Computed values

Crystal & Case & Method & Remark & Result \\
\hline
(0001)-oriented Co coated with Co by thermal ALD (CoCp2, then O$_2$, then NH$_3$) & doses: 10 Pa for 2 s then 100 Pa for 10 s then 100 Pa for 10 s, with 5 s purges & a mean-field microkinetic model on rev-vdW-DF2 (worse than guessing on published processes) & this model missed its lab check; may miss an oxide, with no Hubbard U; the model has no sink for the precursor's carbon, so any that stays limits growth; self-limited growth & net Co growth per cycle at 300 °C 1.9 atoms/nm²; net Co growth per cycle at 400 °C 2.1 atoms/nm² \\
thermal-mode ALD of CoSi$_2$, step 1 CoCl$_2$, step 2 SiH$_3$Cl, on the CoSi$_2$(110) growth surface with both Co and Si in the terminating layer & doses: 10 Pa for 2 s then 100 Pa for 10 s, with 5 s purges & a mean-field microkinetic model on rev-vdW-DF2 (worse than guessing on published processes) & this model missed its lab check; growth may be false or begin too cold, as the functionals may put it too far downhill; growth from the precursor alone may be false; some by-products' volatility is assumed; saturation is unsure, as dense layers rebuild the surface; unlimited, CVD-like growth from an endless supply of gas; the amount may depend on the film's assumed reach & net Co growth per cycle at 300 °C 49 atoms/nm²; net Si growth per cycle at 300 °C 97 atoms/nm²; net Co growth per cycle at 400 °C 61 atoms/nm²; net Si growth per cycle at 400 °C 120 atoms/nm² \\